DFT results

Formula, Space group, Functional, Calculated smallest direct gap [eV]
ordered Cs₀.₅Na₀.₅S, #44, DFT (PBEsol), 1.699